Simulation summary

[r2SCAN+rVV10] ScSi(010) [Cmcm]/NiS(11-20) [R3m] junction: work of separation W_sep = 2.18 J/m2, shortest film–substrate distance = 2.24 angstrom, contact potential = -2.97 eV
[r2SCAN with HSE06 band edges] Ni2Ga3 deposited on 3C-SiC(001) (remark: this method failed its lab check): Schottky barrier height for electrons = 0.60 eV, Schottky barrier height for holes = 1.62 eV
[r2SCAN+rVV10 with HSE06 band edges] MgAg(100) [Pm-3m]/ScAlCO(01-12) [R-3m] contact (remark: this method failed a lab check: a barrier's change between two metals on one substrate): Schottky barrier height for electrons = 0.23 eV, Schottky barrier height for holes = 0.94 eV
[r2SCAN+rVV10] Ti5Al2C3(0001) [R-3m]/Sr3BiN(110) [Pm-3m] junction (remark: this method failed a lab check: work of separation): work of separation W_sep = 1.02 J/m2
[r2SCAN+rVV10 with HSE06 band edges] Sn(100) [I41/amd]/Ag2SO4(011) [Fddd] contact (remark: this method failed a lab check: a barrier's change between two metals on one substrate): Schottky barrier height for electrons = 1.42 eV, Schottky barrier height for holes = 1.75 eV
[r2SCAN with hybrid band edges] 4H-SiC–a-Y0.8Sc0.2O0.91N0.39 interface (remark: a learned potential made the glass; this method failed a lab check: barrier for electrons): CBO (Y0.8Sc0.2O0.91N0.39 relative to 4H-SiC) = -0.14 eV
[a dielectric-dependent hybrid with spin–orbit coupling] β-Al0.5In0.25Ga1.25O3/β-Al0.75In0.5Ga0.75O3 interface (substrate: β-Al0.75In0.5Ga0.75O3(−201)) (remark: this method failed a lab check: barrier for holes): barrier height for holes going from β-Al0.5In0.25Ga1.25O3 to β-Al0.75In0.5Ga0.75O3 = -0.070 eV
[r2SCAN+rVV10] TiW(110) [Fd-3m] [bcc (110)]/ScAuSn(110) [F-43m] junction: shortest film–substrate distance = 2.74 angstrom, interface dipole Δ = 0.39 eV
[r2SCAN+rVV10] TiSe2/single-layer phosphorene junction: unrelaxed separation energy per unit area = 0.306 J/m2, out-of-plane spacing between the 2D layer and the electrode = 3.375 angstrom, contact work function = 5.504 eV, E_vac(with sheet) − E_vac(without sheet) = -0.298 eV
[r2SCAN with HSE06 band edges] CoSi2 deposited on BeTe(001) (remark: this method failed a lab check: a barrier's change between two contacts on one III–V crystal; this method failed a lab check: a barrier's change between two nitrides or other such compounds on Si or Ge): Schottky barrier height for electrons = 2.16 eV, Schottky barrier height for holes = 0.24 eV
[r2SCAN+rVV10] SrMg2N2(0001) [P-3m1]/B6As(0001) [R-3m] junction: work of separation W_sep = 2.49 J/m2, shortest film–substrate distance = 1.36 angstrom, interface dipole Δ = -2.70 eV
[a dielectric-dependent hybrid with spin–orbit coupling] Ba0.5Pb0.5Hf0.5Ge0.5O3/SrZrO3 interface (substrate: SrZrO3(001)): barrier height for holes going from Ba0.5Pb0.5Hf0.5Ge0.5O3 to SrZrO3 = 0.712 eV, computed bandgap of Ba0.5Pb0.5Hf0.5Ge0.5O3 = 4.713 eV, computed bandgap of SrZrO3 = 5.925 eV
[DFT (r2SCAN)] NiAl deposited on diamond(110): interface energy per unit area = 3.90 J/m2
[DFT (r2SCAN)] ZrAs deposited on ZnO(0001): interface energy per unit area = -3.16 J/m2
[r2SCAN+rVV10 with HSE06 band edges] BaO2(001) [I4/mmm]/ZrSe2(0001) [P-3m1]: barrier height for holes going from BaO2 to ZrSe2 = -0.46 eV, barrier height for electrons going from ZrSe2 to BaO2 = 2.55 eV
[DFT (r2SCAN)] largely disordered Pb3La deposited on a-Al2O3 (remark: a learned potential made the glass; this method failed its lab check): Φm,eff = 3.431 eV
[r2SCAN+rVV10 with HSE06 band edges] NiAl(110) [Pm-3m]/SiO2(100) [I-42d] contact (remark: this method failed a lab check: a barrier's change between two metals on one substrate): Schottky barrier height for electrons = 3.03 eV, Schottky barrier height for holes = 4.80 eV
[r2SCAN+rVV10 with HSE06 band edges] I-42d CdGeAs2(100) on I-42d MgSiAs2(001), fit 3 (remark: not checked against measurements): barrier height for holes going from CdGeAs2 to MgSiAs2 = 0.47 eV, barrier height for electrons going from MgSiAs2 to CdGeAs2 = -0.83 eV
[r2SCAN with hybrid band edges] 4H-SiC–a-GaLaO3 interface (remark: a learned potential made the glass; this method failed a lab check: barrier for electrons): CBO (GaLaO3 relative to 4H-SiC) = 0.095 eV
[DFT (r2SCAN)] substitutional Er on the Co site at the CoSi2(001)/Si(001) interface (7-fold model), impurity sheet density 1.69×10¹⁴ cm⁻² (remark: another sort of site lies lower; a lone dopant may differ; an idealized interface; this method failed its lab check): change in n-type Schottky barrier height (doped − undoped) = -0.33 eV
[DFT (r2SCAN)] TaIr deposited on AlN(000-1): interface energy per unit area = 2.02 J/m2
[DFT (r2SCAN)] crystalline Ta3ScN4 deposited on a-Al2O3, with 7 interfacial O atoms per nm² (remark: a learned potential made the glass): metal work function after separation from the dielectric = 4.754 eV
[DFT (r2SCAN)] Sc3RuC4 deposited on AlSb(001): interface energy per unit area = 0.16 J/m2
[r2SCAN+rVV10] P63/mmc Zr(0001) on P-3m1 TiTe2(0001): work of separation W_sep = 1.90 J/m2, shortest film–substrate distance = 2.85 angstrom, contact potential = -0.65 eV
[r2SCAN+rVV10 with HSE06 band edges] BeO(10−10) covered by Cr(110): Schottky barrier height for electrons = 5.04 eV
[r2SCAN with HSE06 band edges] C49-TiSi2 deposited on Si(001), with Ga segregated at the interface (remark: this method failed its lab check): Schottky barrier height for electrons = 0.68 eV, Schottky barrier height for holes = 0.44 eV
[r2SCAN+rVV10] CoSi(110) covered by Tl(0001): work of separation W_sep = 1.29 J/m2, min(W_sep, 2γ_metal) = 0.94 J/m2, contact angle (CA) = 0 °, vertical distance across the interface = 1.90 angstrom
[r2SCAN+rVV10] SrIn2P2(0001) [P63/mmc]/CaAgAs(10-10) [P-62m] junction: work of separation W_sep = 1.96 J/m2, shortest film–substrate distance = 2.60 angstrom, interface dipole Δ = 0.31 eV
[r2SCAN+rVV10] WC(10-10) [P-6m2]/HgCdTe2(001) [P-4m2] [zincblende (100)] junction (remark: this method failed a lab check: work of separation): work of separation W_sep = 0.42 J/m2
[r2SCAN+rVV10 with HSE06 band edges] Ir(100) [Fm-3m]/ZnTe(100) [F-43m] contact (remark: this method failed a lab check: a barrier's change between two metals on one substrate): Schottky barrier height for electrons = 1.88 eV, Schottky barrier height for holes = 0.15 eV
[r2SCAN+rVV10 with HSE06 band edges] PtSeTe/HfSeS bilayer (remark: unreliable, as it has next to no gap; this method failed a lab check: barrier for holes): barrier height for holes going from HfSeS to PtSeTe = -1.200 eV
[r2SCAN+rVV10] Y2C(10-14) [R-3m]/Ca4Bi2O(001) [I4/mmm] junction (remark: this method failed a lab check: work of separation): work of separation W_sep = 0.78 J/m2